DFT results

r2SCAN+rVV10 shifted to the HSE06 gap run on triclinic BaAs2Te2Se6 [P-1] finished: refractive index at 589 nm (at 42° from a) = 3.20, refractive index at 589 nm (at 32° from c) = 3.73, refractive index at 589 nm (at 45° from b) = 5.06
r2SCAN shifted to the HSE06 gap run on tetragonal FrNa2F3 [I4/mmm] finished: refractive index at 589 nm (across c) = 1.48, refractive index at 589 nm (along c) = 1.49
r2SCAN+U shifted to the HSE06 gap run on orthorhombic UVO5 [Pbcm] finished: refractive index at 589 nm (along a) = 2.44, refractive index at 589 nm (along b) = 2.40, refractive index at 589 nm (along c) = 2.47
r2SCAN shifted to the HSE06 gap run on Li2CaGeO4 [I-42m] finished: refractive index at 589 nm (across c) = 1.75, refractive index at 589 nm (along c) = 1.77
r2SCAN+U shifted to the HSE06 gap run on orthorhombic NiFeGaO4 [Imma] finished: refractive index at 589 nm (along a) = 2.12, refractive index at 589 nm (along b) = 2.25, refractive index at 589 nm (along c) = 2.18
r2SCAN+rVV10 shifted to the HSE06 gap run on orthorhombic Cs5NbO4F2 [Amm2] finished: refractive index at 589 nm (along a) = 1.70, refractive index at 589 nm (along b) = 1.70, refractive index at 589 nm (along c) = 1.69
r2SCAN shifted to the HSE06 gap run on tetragonal AcBeGaO4 [I-4] finished: refractive index at 589 nm (across c) = 1.83, refractive index at 589 nm (along c) = 1.81
r2SCAN shifted to the HSE06 gap run on tetragonal Nb4Co5As5 [I-4] finished: refractive index at 589 nm (across c) = 5.31, refractive index at 589 nm (along c) = 5.43
r2SCAN shifted to the HSE06 gap run on austinite calcium zinc arsenate hydroxide finished: refractive index at 589 nm (along a) = 1.78, refractive index at 589 nm (along b) = 1.77, refractive index at 589 nm (along c) = 1.79; vs measured: refractive index = 1.783 (austinite, at 589 nm, greatest principal value), refractive index = 1.759 (austinite, at 589 nm, least principal value)
r2SCAN shifted to the HSE06 gap run on orthorhombic YAgS2 [Pnma] finished: refractive index at 589 nm (along a) = 2.57, refractive index at 589 nm (along b) = 2.58, refractive index at 589 nm (along c) = 2.67
r2SCAN+rVV10 shifted to the HSE06 gap run on C16H10S2 [P-1] finished: refractive index at 589 nm (at 21° from b) = 1.87, refractive index at 589 nm (at 9° from a) = 2.09, refractive index at 589 nm (nearly perpendicular to the ab plane) = 2.16
r2SCAN+rVV10 shifted to the HSE06 gap run on monoclinic CrPSeS3 [C2/m] finished: refractive index at 589 nm (perpendicular to the ab plane) = 2.62, refractive index at 589 nm (along b) = 3.12, refractive index at 589 nm (along a) = 3.16
r2SCAN shifted to the HSE06 gap run on MgMo3S4 [P-1] finished: refractive index at 589 nm (at 41° from b) = 4.13, refractive index at 589 nm (at 40° from c) = 4.32, refractive index at 589 nm (at 47° from a) = 4.74
r2SCAN+rVV10 shifted to the HSE06 gap run on trigonal RbTlRe2O8 [P-3m1] finished: refractive index at 589 nm (across c) = 1.83, refractive index at 589 nm (along c) = 1.82
r2SCAN shifted to the HSE06 gap + spin-orbit coupling run on rhombohedral Cs2LiNp3O12 [R-3m] finished: refractive index at 589 nm (across c) = 2.32, refractive index at 589 nm (along c) = 2.05
r2SCAN shifted to the HSE06 gap run on monoclinic K2Ru(SO4)2·6H2O [P21/c] finished: refractive index at 589 nm (nearly perpendicular to the bc plane) = 1.54, refractive index at 589 nm (along b) = 1.55, refractive index at 589 nm (at 7° from c) = 1.56
r2SCAN shifted to the HSE06 gap run on Sr2AlSbS5 [Cmc21] finished: refractive index at 589 nm (along a) = 2.86, refractive index at 589 nm (along b) = 2.60, refractive index at 589 nm (along c) = 2.75
r2SCAN shifted to the HSE06 gap run on monoclinic SrAt2·2H2O [C2/c] finished: refractive index at 589 nm (at 34° from a) = 2.10, refractive index at 589 nm (at 13° from c) = 2.11, refractive index at 589 nm (along b) = 2.13
r2SCAN+rVV10 shifted to the HSE06 gap run on C18H16N2O6 [P-1] finished: refractive index at 589 nm (at 21° from c) = 1.54, refractive index at 589 nm (nearly perpendicular to the bc plane) = 1.87, refractive index at 589 nm (at 32° from b) = 2.09
r2SCAN+rVV10 shifted to the HSE06 gap run on HgGa2TeS3 [P1] finished: refractive index at 589 nm (at 61° from b) = 2.83, refractive index at 589 nm (at 14° from c) = 2.92, refractive index at 589 nm (at 39° from a) = 3.00
r2SCAN+rVV10 shifted to the HSE06 gap run on monoclinic TlPH2Se2 [C2/m] finished: refractive index at 589 nm (along b) = 2.56, refractive index at 589 nm (at 50° from a) = 2.67, refractive index at 589 nm (at 14° from c) = 2.90
r2SCAN shifted to the HSE06 gap run on triclinic BaCdAs2O7 [P-1] finished: refractive index at 589 nm (at 15° from c) = 1.80, refractive index at 589 nm (at 39° from b) = 1.81, refractive index at 589 nm (at 38° from a) = 1.82
r2SCAN+rVV10 shifted to the HSE06 gap run on tetragonal In2TeS2 [I41md] finished: refractive index at 589 nm (across c) = 2.60, refractive index at 589 nm (along c) = 2.66
r2SCAN+rVV10 shifted to the HSE06 gap run on trigonal Gd2CI2 [P-3m1] finished: refractive index at 589 nm (across c) = 2.60, refractive index at 589 nm (along c) = 3.01